| formula | case | theory | remark | photon energy of vertical emission on hole capture at charge -1, if radiative [eV] | vertical photoionization energy for hole emission from charge state 0 [eV] |
|---|---|---|---|---|---|
| m-hafnium dioxide | As dopant on a Hf site, net spin 1 μB at charge 0 and 0 μB at charge -1 | HISS | one charge is never the lowest (negative U); the host also self-traps holes; such values missed their lab check | 1.22 | 3.75 |